Computed values

MS-PBEl predicts that TiTa3Si2 (Fmm2, #42) has a mean density of states in a window of roughly ±0.2 eV centred on EF of 0.595 states/eV per atom.